Formula, Space group, System, Theory, Remark, Result
normal-density SiO2 continuous random network generated by bond switching, -, "one HF molecule, at one cell's lowest site, centred 2.63 Å from the nearest atom of the undisturbed glass, closest contact H to O 1.70 Å, at rest", r2SCAN+rVV10, the glass is a bond-switching model, harmonic wavenumber of the guest with the glass held still (highest mode) 3580 cm-1; harmonic wavenumber of the guest with the glass held still (2nd highest mode) 720 cm-1; harmonic wavenumber of the guest with the glass held still (3rd highest mode) 630 cm-1; harmonic wavenumber of the guest with the glass held still (4th highest mode) 190 cm-1; harmonic wavenumber of the guest with the glass held still (5th highest mode) 110 cm-1; harmonic wavenumber of the guest with the glass held still (6th highest mode) 70 cm-1
pristine Cu(100), -, "ordered monolayer of the thiol C7H8S (R-SH → RS* + ½ H2, R = benzyl), 4.51 molecules per nm², 2 per cell", r2SCAN+rVV10 on rev-vdW-DF2 geometries, not checked against measurements, work function of the uncoated surface 4.65 eV
a single W adatom on Ru(0001) with Cr in a quarter of its top layer, -, -, RPBE, the same calculation in r2SCAN+rVV10 missed its lab check on metal adatoms; the added element's arrangement is assumed, adsorption energy from the free atom (negative if bound) -6.484 eV
corundum (alumina), -, "Ca_{Al}–V_{O}, charge +2, spin 1/2, about C1 symmetry, nucleus: O with 3 Al at 1.89 to 2.02 Å and 1 Ca at 2.78 Å, with the most spin", hybrid DFT (HSE06), -, principal ¹⁷O hyperfine value (smallest in size) 69.3 MHz; principal ¹⁷O hyperfine value (middle in size) 69.5 MHz; principal ¹⁷O hyperfine value (largest in size) -293 MHz; core-polarization part of the isotropic ¹⁷O hyperfine coupling 102 MHz
H-terminated Ge(110) except at the reaction site, -, "reaction Si2Cl6(g) → SiCl3* + SiCl3* (dissociative adsorption) at two bonded surface atoms (bare Ge and bare Ge), 1.36 nm² cell", r2SCAN+rVV10, -, zero-point correction to the adsorption energy before reaction 0.01 eV; zero-point correction to the reaction energy (from the separated reactants to the product) 0.04 eV
"SiH3(NMe2) adsorbed on 4H-SiC(000-1), with one H on each top C atom", -, "coverage 1.02 per nm², intact", RPBE-D3//r2SCAN+rVV10, not checked against measurements, adsorption energy (negative if bound) -0.44 eV
"indium zinc oxide (amorphous, 1 In per 2 Zn)", -, "O atom (bonded to 2 In and 2 Zn at 1.98 to 2.22 Å) (the lower in coupling of 2 such), defect-free, quenched sample 7", r2SCAN with semicore states, such values missed their lab check; a learned potential made the glass, quadrupole coupling C_Q of ¹⁷O 2.02 MHz
C, Fd-3m, "Si on C's site next to a vacancy of C, net spin 2 μB at charge 0 and 1 μB at charge -1", HISS, such values missed their lab check, "relaxation energy (charge 0, from the geometry of charge -1) 0.20 eV; Huang Rhys factor (charge 0, from the geometry of charge -1) 3.8; effective phonon energy (charge 0, along the 0/-1 configuration coordinate) 53 meV; relaxation energy (charge -1, from the geometry of charge 0) 0.39 eV; Huang Rhys factor (charge -1, from the geometry of charge 0) 5.2; effective phonon energy (charge -1, along the 0/-1 configuration coordinate) 75 meV"
ferroelectric orthorhombic hafnium oxide, -, "F_{O}–Si_{Hf}, charge +1, at a 3-fold site of O, C1 symmetry, local vibrational mode: the 2nd highest of 3, mainly a stretch of O-Si", DFT (r2SCAN), "its lab check passed, but had no case like this", harmonic wavenumber 924 cm-1; harmonic wavenumber (³⁰Si in place of ²⁸Si at the defect's Si) 913 cm-1; harmonic wavenumber (¹⁸O in place of ¹⁶O at an O 1.63 Å from the defect's Si) 903 cm-1
gallium phosphide (GaP), "F-43m, #216", "Cu_i at the Ga core of the Lomer edge dislocation, Burgers vector 1/2⟨110⟩, line along ⟨110⟩, glide plane (001), core structure: 5/7 ring, one defect per 15.4 Å of line", DFT (r2SCAN), "this method missed its lab check in Si; may be much too strong, as the cell's other dislocations add to the shear; includes the potential of a charged line, which depends on the cell; the crystal between the cell's cores is strongly sheared", "binding energy to the dislocation (positive if they attract, charge +1) 1.04 eV"
ordered Hf0.5Zr0.5O2, "Pc, #7", "Ta_{Hf} defect, net spin 0 μB at charge +1 and 1 μB at charge 0", r2SCAN + one-dimensional multiphonon theory with HSE06 coupling, "from an extrapolated curve; near or past the s-wave limit, so it only shows fast capture; such values missed their lab check badly, and real capture can be far faster", direct multiphonon capture cross-section at 300 K (electron capture at charge +1) 1.9e-13 cm²
"(100) surface of aluminum, initially bare, with 6.3 fluorine atoms added per square nanometer", -, "recoil ejection of F from the surface, kick along the outward normal to the F atom, which has 1 F-Al bond to the surface and is outermost, 1.27 nm² cell at 0 K", PBEsol on r2SCAN geometries, the same calculation in r2SCAN missed its lab check on differences between elements' cohesive energies, frozen-atom removal energy (to take neutral F far away with every atom frozen) 7.36 eV
pristine TiN(100), -, "one impact of a neutral 15 eV Ar atom, incident along the normal, on a line that passes 1.08 Å from N at the top and 1.12 Å from Ti 0.2 Å below the top, slab at 0 K, depths below the host's highest atom, negative above it", r2SCAN molecular dynamics, "one trajectory, not a mean", gain in potential energy (at 1.3 fs) -0.03 eV; gain in potential energy (at 8.9 fs) -0.03 eV; gain in potential energy (at 16.6 fs) 0.16 eV; gain in potential energy (at 24.4 fs) 1.55 eV; gain in potential energy (at 33.3 fs) 6.82 eV; gain in potential energy (at 38 fs) 9.33 eV
"amorphous mixed oxide of indium, gallium and zinc in the atomic proportions 3:2:1", -, "O atom (bonded to 3 In; 3.84 Å from the defect) at interstitial H (charge -1; as H on metal; nearest metals In at 1.8 Å, In at 1.9 Å, In at 2.7 Å, In at 3.0 Å and Zn at 3.2 Å)", DFT (r2SCAN), "not checked against measurements; a learned potential made the glass; usually not the lowest form at this charge; without the cell's charged background, about 0.2 eV higher per unit of positive charge; with the core hole its sign may differ", initial-state O 1s binding-energy shift (relative to its element's mean in the defect-free film) -0.01 eV; initial-state O 1s binding-energy shift (relative to the same atom without the defect) 0.08 eV
scandium trialuminide (Al3Sc), "Pm-3m, #221", "Mg randomly substituted for Al, 2.9 per 100 lattice sites, or 4% of the Al sites", r2SCAN on PBEsol geometries, -, density of states at the Fermi level 0.30 states/(eV atom)
"bare tetragonal SrTiO3(001), SrO-ended", -, "ordered monolayer of the carboxylic acid C9H18O2 (R-COOH → RCOO* + H*, R = octyl, H* on a surface anion)", r2SCAN+rVV10 on rev-vdW-DF2 geometries, this kind of calculation missed its lab check, packing density with the lowest energy per molecule (out of 3.3 and 4.95) 3.30 molecules/nm²